DFT results

[r²SCAN] polar orthorhombic (Pca21) HfO2 with Sc on 12.5% of the cation sites and compensating vacancies on 3.12% of the O sites, zero stress, one Hf28Sc4O62 SQS supercell, coherent switching, oxygen moving across the cation planes, Pbcm pathway (remark: the same calculation in r2SCAN+rVV10 missed its lab check; real films switch at far lower fields): intrinsic coercive field from the path's steepest slope (forward) = 17.5 MV/cm, intrinsic coercive field from the path's steepest slope (backward) = 17.7 MV/cm
[PBEsol] polar orthorhombic HfO2 (space group Pca2_1) with 3.12% of the cations replaced by La and 3.12% by Nb, 0 GPa, one Hf30LaNbO64 quasirandom supercell, spatially uniform +P to −P switching, tetragonal pathway (remark: the same calculation in r2SCAN+rVV10 missed its lab check; real films switch at far lower fields): intrinsic coercive field from the path's steepest slope (forward) = 16.0 MV/cm, intrinsic coercive field from the path's steepest slope (backward) = 15.4 MV/cm
[PBEsol] polar orthorhombic (Pca21) HfO2 with Mg on 3.12% of the cation sites and compensating vacancies on 1.56% of the O sites, uniform switching with polar-spacer interchange, (001) film, ε_biax = 0%, one quasirandom Hf31MgO63 cell (remark: the same calculation in r2SCAN+rVV10 missed its lab check; real films switch at far lower fields): intrinsic coercive field from the path's steepest slope (forward) = 25.3 MV/cm, intrinsic coercive field from the path's steepest slope (backward) = 27.7 MV/cm
[r²SCAN] polar Pca2₁ phase of ZrO2 with 12.5 cat.% Nb and N on 6.25% of anion sites, zero stress, one Zr28Nb4O60N4 SQS supercell, coherent switching, oxygen moving across the cation planes, Pbcm pathway (remark: the same calculation in r2SCAN+rVV10 missed its lab check; real films switch at far lower fields): intrinsic coercive field from the path's steepest slope (forward) = 13.0 MV/cm, intrinsic coercive field from the path's steepest slope (backward) = 13.0 MV/cm
[r²SCAN] polar orthorhombic (Pca21) ZrO2 with Sc on 6.25% of the cation sites and compensating vacancies on 1.56% of the O sites, (001) film at -1% biaxial strain, one quasi-random Zr30Sc2O63 cell, uniform polarization reversal through the tetragonal structure (remark: the same calculation in r2SCAN+rVV10 missed its lab check; real films switch at far lower fields): intrinsic coercive field from the path's steepest slope (forward) = 8.3 MV/cm, intrinsic coercive field from the path's steepest slope (backward) = 7.9 MV/cm
[LDA] polar orthorhombic (Pca21) Hf0.5Zr0.5O2 with La on 6.25% of the cation sites and compensating vacancies on 1.56% of the O sites, ε = -1% (biaxial), (111) film, Hf15Zr15La2O63 SQS supercell, uniform P reversal, oxygen moving across the cation planes via a Pbcm structure (remark: the same calculation in r2SCAN+rVV10 missed its lab check; real films switch at far lower fields): intrinsic coercive field from the path's steepest slope (forward) = 16.7 MV/cm, intrinsic coercive field from the path's steepest slope (backward) = 16.0 MV/cm
[PBEsol] wurtzite GaN alloyed with Sc at 33.3% of the cation sites, uniform switching path through layered-hexagonal, (0001) film, ε_biax = +1%, one quasirandom Ga32Sc16N48 cell (remark: the same calculation in r2SCAN+rVV10 missed its lab check; real films switch at far lower fields): intrinsic coercive field from the path's steepest slope (forward) = 20.5 MV/cm, intrinsic coercive field from the path's steepest slope (backward) = 20.5 MV/cm
[r²SCAN] polar orthorhombic (Pca21) HfO2 with Si on 6.25% of the cation sites, with the dopants filling adjacent cation planes in turn, normal to the polar phase's c axis, stress-free, Hf30Si2O64 cell, uniform polarization reversal with oxygen crossing the cation planes, through Pbcm (remark: the same calculation in r2SCAN+rVV10 missed its lab check; real films switch at far lower fields): intrinsic coercive field from the path's steepest slope (forward) = 28.0 MV/cm, intrinsic coercive field from the path's steepest slope (backward) = 29.1 MV/cm
[r²SCAN+rVV10] wurtzite GaN with Ca on 12.5% of the cation sites and Zr on 12.5% of the cation sites, stress-free, one quasi-random Ga36Ca6Zr6N48 cell, uniform polarization reversal through the layered hexagonal structure (remark: this method missed its lab check; real films switch at far lower fields): intrinsic coercive field from the path's steepest slope (forward) = 24.1 MV/cm, intrinsic coercive field from the path's steepest slope (backward) = 24.5 MV/cm
[r²SCAN] polar orthorhombic Hf0.5Zr0.5O2 (space group Pca2_1) with 12.5% of the cations replaced by In and 12.5% by Nb, zero external stress, one special quasi-random Hf12Zr12In4Nb4O64 cell, domain-wall-free switching with interchange of the spacer and polar layers (remark: the same calculation in r2SCAN+rVV10 missed its lab check; another path to the same state is lower; real films switch at far lower fields): intrinsic coercive field from the path's steepest slope (forward) = 14.0 MV/cm, intrinsic coercive field from the path's steepest slope (backward) = 11.4 MV/cm
[r²SCAN+rVV10] polar orthorhombic (Pca21) ZrO2 with La on 6.25% of the cation sites, compensating vacancies on 1.56% of the O sites and uncompensated vacancies on 1.56% of the O sites, stress-free, one quasi-random Zr30La2O62 cell, uniform polarization reversal with the polar and spacer layers swapping roles (remark: this method missed its lab check; real films switch at far lower fields): intrinsic coercive field from the path's steepest slope (forward) = 7.9 MV/cm, intrinsic coercive field from the path's steepest slope (backward) = 3.4 MV/cm
[r²SCAN+rVV10] wurtzite AlN alloyed with Y at 16.7% of the cation sites, uniform switching path through layered-hexagonal, (0001) film, ε_biax = -1%, one quasirandom Al40Y8N48 cell (remark: this method missed its lab check; real films switch at far lower fields): intrinsic coercive field from the path's steepest slope (forward) = 38.6 MV/cm, intrinsic coercive field from the path's steepest slope (backward) = 37.9 MV/cm
[r²SCAN+rVV10] wurtzite AlN alloyed with Sc at 37.5% of the cation sites, zero stress, single Al30Sc18N48 SQS, homogeneous polarization switching via the nonpolar h-BN-like phase (remark: this method missed its lab check; probably an upper bound; real films switch at far lower fields): intrinsic coercive field from the path's steepest slope (forward) = 9.9 MV/cm, intrinsic coercive field from the path's steepest slope (backward) = 10.0 MV/cm
[r²SCAN] polar orthorhombic Hf0.5Zr0.5O2 (space group Pca2₁), Hf16Zr16O64 SQS (one configuration), (111) film strained biaxially by +2%, collective polarization reversal, o-t-o path (remark: the same calculation in r2SCAN+rVV10 missed its lab check; real films switch at far lower fields): intrinsic coercive field from the path's steepest slope (forward) = 10.4 MV/cm, intrinsic coercive field from the path's steepest slope (backward) = 10.1 MV/cm
[r²SCAN+rVV10] wurtzite Al0.67Sc0.33N with Ti on 2.08% of the cation sites and C on 2.08% of the anion sites, stress-free, one quasi-random Al31Sc16TiCN47 cell, uniform polarization reversal through the layered hexagonal structure (remark: this method missed its lab check; real films switch at far lower fields): intrinsic coercive field from the path's steepest slope (forward) = 11.9 MV/cm, intrinsic coercive field from the path's steepest slope (backward) = 11.5 MV/cm
[r²SCAN+rVV10] wurtzite Al0.75Sc0.25N alloyed with La at 4.17% of the cation sites, zero stress, single Al34Sc12La2N48 SQS, homogeneous polarization switching via the nonpolar h-BN-like phase (remark: this method missed its lab check; real films switch at far lower fields): intrinsic coercive field from the path's steepest slope (forward) = 20.9 MV/cm, intrinsic coercive field from the path's steepest slope (backward) = 20.2 MV/cm
[r²SCAN+rVV10] polar orthorhombic Hf0.5Zr0.5O2 (space group 29) with a cation-site Ti fraction of 6.25%, ε = +1% (biaxial), (111) film, Hf15Zr15Ti2O64 SQS supercell, uniform P reversal, oxygen moving across the cation planes via a Pbcm structure (remark: this method missed its lab check; real films switch at far lower fields): intrinsic coercive field from the path's steepest slope (forward) = 14.4 MV/cm, intrinsic coercive field from the path's steepest slope (backward) = 15.3 MV/cm
[r²SCAN+rVV10] cerium-doped Pca2_1 ZrO2 (12.5% of cation sites) with the dopants filling neighbouring cation planes perpendicular to the polar c axis successively, free of stress, Zr28Ce4O64 per cell, coherent 180° polarization switching through the tetragonal (t) phase (remark: this method missed its lab check; real films switch at far lower fields): intrinsic coercive field from the path's steepest slope (forward) = 5.2 MV/cm, intrinsic coercive field from the path's steepest slope (backward) = 5.3 MV/cm
[LDA] polar orthorhombic Hf0.5Zr0.5O2 (space group Pca2_1) with 12.5% of the cations replaced by Gd and 12.5% by Nb, zero external stress, one special quasi-random Hf12Zr12Gd4Nb4O64 cell, domain-wall-free switching with interchange of the spacer and polar layers (remark: the same calculation in r2SCAN+rVV10 missed its lab check; real films switch at far lower fields): intrinsic coercive field from the path's steepest slope (forward) = 8.3 MV/cm, intrinsic coercive field from the path's steepest slope (backward) = 11.1 MV/cm
[PBEsol] polar orthorhombic (Pca21) Hf0.5Zr0.5O2 with Gd on 6.25% of the cation sites and compensating vacancies on 1.56% of the O sites, ε = 0% (biaxial), (111) film, Hf15Zr15Gd2O63 SQS supercell, uniform P reversal, oxygen moving across the cation planes via a Pbcm structure (remark: the same calculation in r2SCAN+rVV10 missed its lab check; real films switch at far lower fields): intrinsic coercive field from the path's steepest slope (forward) = 17.7 MV/cm, intrinsic coercive field from the path's steepest slope (backward) = 16.8 MV/cm
[PBEsol] polar orthorhombic (Pca21) ZrO2 with Ge on 6.25% of the cation sites, (001) film at 0% biaxial strain, one quasi-random Zr30Ge2O64 cell, uniform polarization reversal with the polar and spacer layers swapping roles (remark: the same calculation in r2SCAN+rVV10 missed its lab check; real films switch at far lower fields): intrinsic coercive field from the path's steepest slope (forward) = 5.9 MV/cm, intrinsic coercive field from the path's steepest slope (backward) = 5.6 MV/cm
[r²SCAN+rVV10] wurtzite Ga0.75Sc0.25N with Y on 8.33% of the cation sites, stress-free, one quasi-random Ga32Sc12Y4N48 cell, uniform polarization reversal through the layered hexagonal structure (remark: this method missed its lab check; real films switch at far lower fields): intrinsic coercive field from the path's steepest slope (forward) = 21.6 MV/cm, intrinsic coercive field from the path's steepest slope (backward) = 20.7 MV/cm
[r²SCAN+rVV10] wurtzite AlN with Mg on 25% of the cation sites and Ta on 12.5% of the cation sites, (0001) film at -2% biaxial strain, one quasi-random Al30Mg12Ta6N48 cell, uniform polarization reversal through the layered hexagonal structure (remark: this method missed its lab check; real films switch at far lower fields): intrinsic coercive field from the path's steepest slope (forward) = 32.7 MV/cm, intrinsic coercive field from the path's steepest slope (backward) = 31.0 MV/cm
[PBEsol] polar orthorhombic Hf0.5Zr0.5O2 (space group Pca2_1) with 12.5% of the cations replaced by Ga and 12.5% by Ta, zero stress, one Hf12Zr12Ga4Ta4O64 SQS supercell, coherent switching, oxygen moving across the cation planes, Pbcm pathway (remark: the same calculation in r2SCAN+rVV10 missed its lab check; real films switch at far lower fields): intrinsic coercive field from the path's steepest slope (forward) = 14.1 MV/cm, intrinsic coercive field from the path's steepest slope (backward) = 14.8 MV/cm
[r²SCAN] wurtzite Al0.67Sc0.33N with La on 16.7% of the cation sites, (0001) film at +1% biaxial strain, one quasi-random Al24Sc16La8N48 cell, uniform polarization reversal through the layered hexagonal structure (remark: the same calculation in r2SCAN+rVV10 missed its lab check; real films switch at far lower fields): intrinsic coercive field from the path's steepest slope (forward) = 21.5 MV/cm, intrinsic coercive field from the path's steepest slope (backward) = 22.2 MV/cm
[LDA] polar orthorhombic ZrO2 (space group Pca2_1) with 3.12% of the cations replaced by Ca and 6.25% by Ta, zero stress, one Zr29Ta2CaO64 SQS supercell, coherent switching, oxygen moving across the cation planes, Pbcm pathway (remark: the same calculation in r2SCAN+rVV10 missed its lab check; real films switch at far lower fields): intrinsic coercive field from the path's steepest slope (forward) = 15.2 MV/cm, intrinsic coercive field from the path's steepest slope (backward) = 15.2 MV/cm
[r²SCAN] wurtzite AlN alloyed with In at 16.7% of the cation sites, uniform switching path through layered-hexagonal, (0001) film, ε_biax = +3%, one quasirandom Al40In8N48 cell (remark: the same calculation in r2SCAN+rVV10 missed its lab check; real films switch at far lower fields): intrinsic coercive field from the path's steepest slope (forward) = 29.0 MV/cm, intrinsic coercive field from the path's steepest slope (backward) = 28.9 MV/cm
[r²SCAN] polar orthorhombic (Pca21) ZrO2 with Y on 6.25% of the cation sites and compensating vacancies on 1.56% of the O sites, (001) film at -3% biaxial strain, one quasi-random Zr30Y2O63 cell, uniform polarization reversal with oxygen crossing the cation planes, through Pbcm (remark: the same calculation in r2SCAN+rVV10 missed its lab check; real films switch at far lower fields): intrinsic coercive field from the path's steepest slope (forward) = 16.2 MV/cm, intrinsic coercive field from the path's steepest slope (backward) = 15.1 MV/cm
[LDA] polar orthorhombic HfO2 (space group Pca2₁), (111) film at -3% in-plane biaxial strain, single-domain switching via the tetragonal structure (remark: the same calculation in r2SCAN+rVV10 missed its lab check; the tetragonal structure is distorted; real films switch at far lower fields): intrinsic coercive field from the path's steepest slope (forward) = 13.0 MV/cm, intrinsic coercive field from the path's steepest slope (backward) = 12.9 MV/cm
[LDA] polar orthorhombic (Pca21) HfO2 with Al on 6.25% of the cation sites and compensating vacancies on 1.56% of the O sites, ε = +2% (biaxial), (001) film, Hf30Al2O63 SQS supercell, uniform P reversal, oxygen moving across the cation planes via a Pbcm structure (remark: the same calculation in r2SCAN+rVV10 missed its lab check; real films switch at far lower fields): intrinsic coercive field from the path's steepest slope (forward) = 19.7 MV/cm, intrinsic coercive field from the path's steepest slope (backward) = 16.5 MV/cm
[r²SCAN] polar orthorhombic (Pca21) ZrO2 with Gd on 6.25% of the cation sites and compensating vacancies on 1.56% of the O sites, (111) film at +2% biaxial strain, one quasi-random Zr30Gd2O63 cell, uniform polarization reversal with the polar and spacer layers swapping roles (remark: the same calculation in r2SCAN+rVV10 missed its lab check; real films switch at far lower fields): intrinsic coercive field from the path's steepest slope (forward) = 2.9 MV/cm, intrinsic coercive field from the path's steepest slope (backward) = 4.0 MV/cm
[r²SCAN] wurtzite AlN alloyed with Gd at 8.33% of the cation sites, uniform switching path through layered-hexagonal, (0001) film, ε_biax = +1%, one quasirandom Al44Gd4N48 cell (remark: the same calculation in r2SCAN+rVV10 missed its lab check; real films switch at far lower fields): intrinsic coercive field from the path's steepest slope (forward) = 31.7 MV/cm, intrinsic coercive field from the path's steepest slope (backward) = 31.6 MV/cm